Simulation summary

stannite-type Cu$_{2}$HgGeS$_{4}$ / LDA (remark: doubtful: it includes the strain energy of another functional's geometry) / formation enthalpy -0.40 eV per atom
MgZnS2 (I-42d) / mBEEF / formation enthalpy -1.26 eV per atom